Simulation summary

When an O atom (bonded to 5 Ti at 2.08 to 2.33 Å; 0.1 Å from the defect's centre; in the electrode's outer plane) at an N vacancy (in the electrode's outer plane) in a stack of TiN(001)/m-ZrO₂(010)/TiN(001) stack with 5.5 extra O atoms per nm² is calculated with PBEsol ΔSCF on r2SCAN geometries (remark: atoms' shifts narrowly missed their lab check; one small model of the interface; includes a wider rearrangement of the stack; atoms move off their sites; the shift's zero is unsure by a few tenths of an eV), the ΔBE(O 1s) vs. the defect-free m-ZrO₂(010) mean at 3–5.5 Å from the metal is -0.05 eV, the initial-state O 1s binding-energy shift with respect to the mean peak position 3–5.5 Å from the metal in monoclinic ZrO₂(010) without the defect is 0.75 eV and the final-state term of ΔEB(O 1s) relative to the mean EB at 3–5.5 Å from the metal in defect-free monoclinic ZrO₂(010) is -0.80 eV.
We ran harmonic transition-state theory on rev-vdW-DF2 on the transfer of one H atom from adsorbed cyclo[CH₂CH₂CHCHCH] to the Si-terminated (10-12) face of TaSi₂ to leave adsorbed CpH (remark: this method missed its lab check on barriers) and found that its log₁₀ of the forward rate constant kf (s⁻¹) at 200 °C is 4.0, its log₁₀ of the forward rate constant kf (s⁻¹) at 300 °C is 5.7, its log₁₀ of the forward rate constant kf (s⁻¹) at 400 °C is 6.9 and its log10 of the reverse rate constant in s⁻¹ at 300 °C, per site at unit coverages is 6.9.
We ran PBEsol + non-self-consistent spin-orbit coupling on rescaled r2SCAN geometries on a free-standing 0.84 nm diameter [100] nanowire of cubic Ir (Fm-3m) (15 atoms per repeat, 300 K, current along the wire) (remark: not checked against measurements; the relaxation wasn't fully converged; functionals differ widely on its moments) and found that its ballistic conductance G with a rigid -0.2 eV shift of the Fermi level is 5.99 G₀, its ballistic conductance G with a rigid -0.1 eV shift of the Fermi level is 6.39 G₀, its ballistic conductance G with a rigid +0.1 eV shift of the Fermi level is 4.31 G₀ and its ballistic conductance G with a rigid +0.2 eV shift of the Fermi level is 5.48 G₀.
We ran RPBE//rev-vdW-DF2 on dissociation of adsorbed N(CH₃)₂ into adsorbed CH₃NCH₂ and an adsorbed H atom on Si-terminated MnP-type RhSi(011) (axes b < a < c) and found that its forward activation barrier from the adsorbed reactant is 0.95 eV.
We ran r2SCAN-D4/SMD//B3LYP-D4 with 12 explicit outer waters on Cl⁻ coordination to aqueous [AuCl(H₂O)₃]²⁺ forming [AuCl₂(H₂O)₂]⁺ and releasing H₂O (remark: the same calculation in ωB97M-V/SMD missed its lab check; the method's mean absolute error on like measurements is 1.9 log units) and found that its log10 K_assoc at T = 25 °C is 5.6.
We ran r2SCAN molecular dynamics on one impact of a neutral 25 eV Ar atom on clean Si(100)-p(2×2) asymmetric-dimer surface after addition of 10.2 Cl/nm² (incident along the normal, aimed at a point 0.1 Å from the highest atom, which is Cl, on a line that passes 0.10 Å from Cl 1.0 Å above the top and 1.68 Å from Si at the top, slab at 0 K, at the moment of the greatest force on the projectile) (remark: one trajectory, not a mean) and found that its projectile force F_proj is 32.3 eV/Å, its distance between the projectile and the nearest Cl atom is 1.64 Å, its depth of the projectile relative to the highest host atom (positive below, negative above) is -2.40 Å and its kinetic energy of the projectile is 6.14 eV.
We ran PBEsol (partly with r2SCAN force constants) + T-matrix and Boltzmann transport on a substitutional Er impurity in diamond (carbon) (charge state -1, free-carrier scattering neglected, defect concentration 1 × 10²⁰ cm⁻³) (remark: the same calculation in r2SCAN missed its lab check on dopants that give free carriers; from a small supercell, whose images affect the defect strongly) and found that its reduction in lattice thermal conductivity at 300 K is 84 % and its additional thermal resistivity at 300 K is 2.3 m K/kW.
We ran r2SCAN-D4//ωB97X-D3(BJ) on the gas-phase dissociative ionization e⁻ + W(CO)2(PH3) → W(CO)2 + PH3⁺ + 2 e⁻ (remark: not checked against measurements) and found that its 0 K thermochemical threshold energy is 11.70 eV.